ThGaInBr6 (P-31c) | r2SCAN+rVV10 | enthalpy of formation: -1.33 eV/atom
ZrCrF6 (I4/mmm) | r2SCAN+U | electron effective mass in the ab plane: 1.2 m0
PuUTl2O6 (Fm-3m) | r2SCAN meta-GGA | effective density of states for holes at T = 300 K: 2e+20 cm⁻³ | energy separation to the next valence band of the same spin: 0.20 eV | splitting between the highest spin-up and highest spin-down valence states: 0.68 eV
Ca2Ge2Sb (P4/mbm) | r2SCAN+rVV10 | real dielectric function ε_1(633 nm): -6.9 | imaginary permittivity ε″ at 633 nm: 27
Am2ON (R-3m) | r2SCAN meta-GGA | ε_2 at 3 eV excluding the intraband (Drude) term: 4.9 | ε_2 at 5 eV excluding the intraband (Drude) term: 4.2
Sc6P2Se3S (C2/m) | r2SCAN meta-GGA | computed bandgap energy: 0.00 eV
C8H15FN6O4S (P-1) | HSE06 hybrid DFT | computed bandgap energy: 4.54 eV
AgBaGe (Imm2) | r2SCAN meta-GGA | shear modulus: 23.2 GPa | elastic modulus: 59.3 GPa | Poisson's ratio: 0.28 | calculated density: 6.64 g/cm3 | bulk modulus −V(∂P/∂V): 43.7 GPa | A_U: 0.54